First-principles data

Task: estimate the r2SCAN-D4//PBE0-D3(BJ) result for the gas-phase reaction TaF5 + H2 → TaHF4 + HF (remark: not checked against measurements; the saddle lies below the separated products).
Answer: Δ‡H (one step, 298 K, from separated reactants) 142.5 kJ mol⁻¹

Task: estimate the optB88-vdW//r2SCAN+rVV10 result for the reaction HfCl4 → HfCl3* + Cl* (opening one of the surface's Si-Si bonds) on 2×1-reconstructed Si(100) with both atoms of each dimer terminated by one Cl apiece (lateral cell area: 1.18 nm²) (remark: r2SCAN+rVV10 missed its lab check on barriers; a higher saddle may lie on the way; a lower path may exist; the saddle covers only part of the step).
Answer: E_a from the adsorbed state 2.24 eV and E_TS relative to the separated reactants 1.80 eV

Task: estimate the PBE0-D3(BJ) on r2SCAN+rVV10 geometries result for the reaction Al-O + H2S → Al-SH + H-O of one molecule with one Al-O bond in Al₂O₃ in the amorphous state (one bond chosen as representative, 1.82 Å long, coordination 5 O at the attacked Al and 3 Al at the leaving O, angles to the bond at that O 118° and 132°) (remark: a learned potential made the glass; the attacked bond doesn't fully break).
Answer: calculated HOMO–LUMO gap of the transition-state cell at Γ 5.94 eV and calculated Γ-point band gap of the product supercell 5.32 eV

Q: What does ωB97M-V//ωB97X-D3(BJ) give for gaseous ZrCl(NEtMe) (name: chloro(ethylmethylamido)zirconium) (remark: not checked against measurements; a ground state's spin is unsure)?
A: The adiabatic electron affinity EA_ad is 0.89 eV.

Q: What does r2SCAN ΔSCF on r2SCAN+rVV10 geometries give for a C atom (in a molecule with no bond to the surface; bonded to 2 H, C and Si) of intact adsorbed (3-aminopropyl)triethoxysilane on α-cristobalite SiO2(101) with 4.9 single silanols per nm² (coverage 0.61 per nm²) (remark: not checked against measurements)?
A: The core-level C 1s binding-energy shift (relative to C bonded to 2 H, C and Si in gaseous APTES) is 0.36 eV, the initial-state part of the C 1s shift (relative to C bonded to 2 H, C and Si in gaseous APTES) is 0.90 eV and the final-state (screening) part of the C 1s shift (relative to C bonded to 2 H, C and Si in gaseous APTES) is -0.54 eV.

Task: estimate the r2SCAN+rVV10 result for the reaction PH3(g) → PH2* + H* (dissociative adsorption) at the two atoms of one dimer (bare Si and bare Si) on bare Si(001)-2×1 surface with one Sn atom buried just below the reaction site (2.36 nm² slab cell).
Answer: R(P-Si) in the transition-state geometry, new bond 2.28 Å, R(H-Si) in the transition-state geometry, new bond 2.04 Å, R(P-H) in the transition-state geometry, bond broken 1.57 Å and lower-bound estimate of the transition structure's imaginary frequency 912 cm⁻¹

Task: estimate the HSE06 result for an N vacancy with added H near the interface of pseudomorphic Al0.25Ga0.75N on GaN(0001) (in the GaN, 1.6 Å away from interface 1 with Al₀.₂₅Ga₀.₇₅N, gallium face (0001)) (remark: one site in one model; the passivant doesn't stay bonded at the defect; this method missed its lab check).
Answer: +2/0 CTL relative to the GaN VBM 2.29 eV

Task: estimate the LDA result for t-ZrO₂ (P42/nmc) (at its own relaxed lattice constants) (remark: not checked against measurements).
Answer: average high-frequency dielectric constant ε_∞ 5.60

Q: What does rev-vdW-DF2//r2SCAN+rVV10 give for hexafluoroacetylacetone (enol) adsorbed on bare Si0.5Ge0.5(100), with buckled dimers (p(2×2)) (molecular adsorption, coverage 0.82 nm⁻²) (remark: the same calculation in r2SCAN+rVV10 missed its lab check; one random arrangement of the alloy)?
A: The adsorbate binding energy E_b (more negative = stronger binding) is -2.11 eV.

Q: What does ωB97M-V/SMD//B3LYP-D4 give for the aqueous cleavage of the B-O bond of B(OH)2-OSi(OH)3 (a cluster model of borosilicate glass) by HO2⁻ (keeping its O-O bond) (3 extra explicit H2O, [etchant] = 1 M, associative pathway) (remark: this method missed its lab check)?
A: The ΔE_elec of the reactant complex vs. separated reactants is -81.3 kJ mol⁻¹, the electronic energy of TS1 (B–O bond formation) relative to the isolated reactants is -62.4 kJ mol⁻¹, the ΔE_el(separated reactants → intermediate adduct) is -114.6 kJ mol⁻¹, the relative electronic energy of TS2 (B-O scission, separated reactants as zero) is -56.8 kJ mol⁻¹ and the electronic energy of the product complex relative to the isolated reactants is -71.4 kJ mol⁻¹.

Q: What does harmonic transition-state theory on rev-vdW-DF2 give for the elementary step AlCl₂* + * → AlCl* + Cl* on Mo(111) (remark: this method missed its lab check on barriers)?
A: The log10 of the forward rate constant in s⁻¹ at 200 °C is 10.9, the log10 of the forward rate constant in s⁻¹ at 300 °C is 11.2, the log10 of the forward rate constant in s⁻¹ at 400 °C is 11.4 and the log10 k_b (s⁻¹ per site, unit coverages) at 300 °C is 8.4.

Q: What does optB88-vdW//rev-vdW-DF2 give for RhH(CO)(ads) → RhH(ads) + CO(ads) on Rh(111) (remark: the same calculation in rev-vdW-DF2 missed its lab check)?
A: The activation energy from the adsorbed reactant is 0.26 eV.

Q: What does RPBE on rescaled r2SCAN geometries give for an isolated [111] wire in vacuum, 0.48 nm in diameter, of TiN (Fm-3m, No. 225) (modeled as a periodic Ti₇N₇ cell of 14 atoms) (remark: not checked against measurements)?
A: The energy per atom relative to the bulk crystal at 0 K is 1.216 eV/atom and the surface excess energy based on nominal area at 0 K is 2.42 J m⁻².

Task: estimate the PBEsol + Boltzmann transport with a constant mean free path result for Sc2Ir5SiB2 (P4/mbm) (r2SCAN structure) (remark: the same calculation in r2SCAN missed its lab check; so anisotropic that a polycrystal's value can lie far from the mean).
Answer: 1/(e·abs(mean R_H)) at 295 K 0.939 ×10²² cm⁻³

Q: What does ωB97M-V//ωB97X-D3(BJ) give for the gas-phase ion-pair formation e⁻ + CoCp(CO)(N2) → CoCp(CO)⁻ + N2⁺ + e⁻ (remark: not checked against measurements; the double hybrid and the other functionals disagree; a ground state's spin is unsure; spin-contaminated)?
A: The minimum energy thermochemically required for the reaction at 0 K is 15.19 eV.

Q: What does ωB97X-D3(BJ) give for the reactant complex of the gas-phase reaction Ru(dmbd)(CO)2 + C6H5OH → RuH(OC6H5)(dmbd)(CO)2 (singlet; second reactant: a molecular model of a phenolic hydroxyl; surface modeled: an oxidised carbon mask, or a resist; dmbd: 2,3-dimethylbutadiene)?
A: The entropy change from the isolated reactants at 298 K and 1 bar is -195.7 J/(mol K), the ruthenium–carbon interatomic distance (shorter additional reactant–reactant bond) is 2.44 Å, the Ru–C Mayer bond order (shorter extra bond linking the reactants) is 0.31, the length of the longer additional bond between the reactants (Ru-C) is 2.56 Å, the Ru–C Mayer bond order (longer extra bond linking the reactants) is 0.24 and the Σq_Hirshfeld (atoms of reactant 1) is -0.07 e.

Q: What does ωB97M-V//PBE0-D3(BJ) give for the gas-phase reaction Mo(EtCp)(CO)2(NO) → Mo(EtCp)(CO)2 + NO (remark: not checked against measurements; unsure, as CCSD(T) disagrees; a ground state's spin is unsure)?
A: The bond-breaking enthalpy at 298 K is 302.6 kJ mol⁻¹, the Gibbs free energy of reaction at 298 K and 1 bar is 251 kJ mol⁻¹, the Gibbs free energy of reaction at 500 K and 1 bar is 214 kJ mol⁻¹ and the Gibbs free energy of reaction at 700 K and 1 bar is 177 kJ mol⁻¹.

Q: What does r2SCAN-D4/SMD//B3LYP-D4 with no outer waters give for the aqueous conversion of [Co(NH2OH)2(H2O)4]²⁺ (octahedral, quartet, ligand bound by 1 O on N and 1 amine N, protonated at O on N and amine N) to [Co(NH2OH)2(H2O)3]²⁺ (square pyramidal, quartet, ligand bound by 1 O on N and 1 amine N, protonated at O on N and amine N) (balanced by liquid water; ligand, in any protonation state: hydroxylamine) (remark: not checked against measurements)?
A: The ΔG° at 25 °C is 24.5 kJ mol⁻¹.

Q: What does r2SCAN+rVV10 give for the added Zr atom (originally bonded to 6 F) carrying 1 PMe3 on β-ZrF₄(100) with one added ZrF₄ unit (lateral cell area of 1.54 nm²) (remark: a state may be metastable)?
A: The atomic charge of Zr from Bader analysis is 2.75 e, the total Bader charge of the ligands is 0.27 e, the outward displacement of the Zr atom is 0.14 Å, the length of the shortest bond between Zr and a surface atom is 2.10 Å and the number of surface bonds retained by the Zr atom is 4.

Task: estimate the B2GP-PLYP-D3(BJ)//ωB97X-D3(BJ) result for the gas-phase dissociation TiF4(py) → TiF4 + pyridine (py: pyridine) (remark: not checked against measurements).
Answer: 0 K bond dissociation energy 0.90 eV

Q: What does HSE06 on r2SCAN+rVV10 geometries give for a free-standing (001) film of 2 cation layers cut from tetragonal (P42/nmc) Hf0.5Zr0.5O2 (indexed on a 3.6 × 3.6 × 5.2 Å cell, Hf and Zr in alternate planes, with 2 H2O taken up on each face per 26 Å² cell) (remark: not checked against measurements; the film left that phase as it relaxed, and what it became depends on the search; sensitive to the arrangement of H)?
A: The magnitude of the vacuum potential step across the slab is 0.01 eV.

Q: What does ωB97M-V/C-PCM//B3LYP-D4 give for the reaction of aqueous HF with SiH(GeH₃)F-H (a cluster model of SiGe) that breaks the Si-H bond (3 extra explicit H2O, [etchant] = 1 M, associative pathway) (remark: this method missed its lab check)?
A: The G(reactant complex) − G(separated reactants) at 25 °C is 28.2 kJ mol⁻¹, the G(TS1) − G(separated reactants) for Si–F formation at 25 °C is 43.3 kJ mol⁻¹, the free energy ΔG of the reaction intermediate referenced to infinitely separated reactants (adduct, 25 °C) is 41.2 kJ mol⁻¹, the ΔG‡ of TS2 (Si–H scission with H transfer, 25 °C) measured from the separated reactants is 71.5 kJ mol⁻¹ and the ΔG_PC relative to isolated reactants (T = 25 °C) is -67.3 kJ mol⁻¹.

Q: What does r²SCAN give for P on Ge's site next to interstitial F in diamond-cubic Ge (Fd-3m) (at the measured lattice, charge 0, C3v symmetry, atom: the defect's P, with 4 Ge as neighbours) (remark: the cell may be too small)?
A: The on-site force constant along the stiffest axis (all other atoms fixed) is 10.7 eV/Å², the second-largest eigenvalue of the single-atom Hessian (all other atoms frozen) is 10.7 eV/Å² and the on-site IFC (softest axis, other atoms fixed) is 8.68 eV/Å².

Task: estimate the HSE06 on r2SCAN geometries result for a Ga atom (bonded to 4 O; 2.46 Å from the defect) at an O vacancy (charge +2; the missing O was bonded to 3 Ga; nearest metals Ga at 2.5 Å, Ga at 2.6 Å, Ga at 2.8 Å, Zn at 3.5 Å and Ga at 3.6 Å) in non-crystalline In–Ga–Zn oxide with [In]:[Ga]:[Zn] = 1:2:1 (remark: such values missed their lab check; a learned potential made the glass; includes a lasting rearrangement of the glass).
Answer: quadrupole interaction constant C_Q of the ⁷¹Ga nucleus 23.8 MHz

Task: estimate the ωB97M-V/SMD//B3LYP-D4 result for the oxidation of the Ge–Si bond in the SiGe cluster model GeH(SiH₃)F-SiH₃ by HO₂⁻ in water (1 M etchant, +3 explicit H2O, multi-step oxidation) (remark: this method missed its lab check; the vibrations don't confirm a saddle).
Answer: Gibbs energy of the second transition state relative to the separated reactants (Si-O forms and Ge-O breaks, 25 °C) 18.7 kJ/mol

Q: What does transition-state theory on rev-vdW-DF2//r2SCAN+rVV10 give for tetrakis(dimethylamido)hafnium adsorbed on a full inhibitor layer of bis(dimethylamino)dimethylsilane (bound by SiMe2(NMe2)2 + H* → SiC4H12N* + C2H7N; 1.7 per nm²) on amorphous HfO₂ surface bearing 6.7 OH groups per nm² (lateral cell area: 1.19 nm²) (remark: not checked against measurements; one patch of a glass that a learned potential made; with estimated vibrations)?
A: The Arrhenius parameter E_a of molecular desorption at 250 °C is 0.63 eV, the log10[k_des,mol (s⁻¹)] at 150 °C is 11.6 and the log10[k_des,mol (s⁻¹)] at 250 °C is 13.0.

Task: estimate the r2SCAN + transition-state theory with r2SCAN vibrations result for Pd vacancy in PdSi (Pnma) (remark: this method missed its lab check on diffusion in compounds; a lower path may exist).
Answer: log10(D_defect,c / cm² s⁻¹) at 300 °C -20.6

Task: estimate the optB88-vdW//rev-vdW-DF2 result for SiHCl* → SiH* + Cl* on the Si-terminated C54-TiSi₂(111) surface (remark: not checked against measurements).
Answer: ΔE of reaction with adsorbates at infinite separation 0.24 eV

Task: estimate the HSE06 on r2SCAN geometries result for a Zn atom (bonded to 5 O; 3.56 Å from the defect) at an O vacancy holding one H (charge +1; as H on metal; the missing O was bonded to 3 In; nearest metals In at 2.0 Å, In at 2.0 Å, In at 2.2 Å, Ga at 3.5 Å and Zn at 3.7 Å) in non-crystalline In–Ga–Zn oxide with [In]:[Ga]:[Zn] = 3:1:2 (remark: such values missed their lab check; a learned potential made the glass).
Answer: ⁶⁷Zn NMR quadrupolar coupling parameter C_Q 13.9 MHz

Q: What does ωB97M-V/SMD//B3LYP-D4 with 12 explicit outer waters give for the dissociation of aqueous [TaCl(OH)₄(H₂O)] into H⁺ and [TaOCl(OH)₃(H₂O)]⁻ (remark: this method missed its lab check; the method's mean absolute error on like measurements is 1.6 log units)?
A: The pK_a at 25 °C is 3.5 and the standard Gibbs free energy change for the reaction at 25 °C is 20.0 kJ mol⁻¹.

Task: estimate the ωB97X-D3(BJ) result for gaseous Mo(EtCp)(NO)⁻ (quartet, anion of: (ethylcyclopentadienyl)(nitrosyl)molybdenum).
Answer: zero-point energy E_ZP 4.004 eV

Task: estimate the scalar-relativistic CCSD(T) result for an isolated pair of neutral Ni and Xe atoms (lowest electronic state found, relative to the separate atoms) (remark: not checked against measurements).
Answer: interaction energy ΔE_int at 2.4 Å 0.392 eV and interaction energy ΔE_int at 2.6 Å 0.230 eV